DFT results

Rb3KSeS4 (R3m) was studied in DFT-PBEsol (remark: doubtful: it includes the strain energy of another functional's geometry), where its E_mix (ref. Rb4SeS4 and K4SeS4, both P-43m) equals 2.521 meV per atom.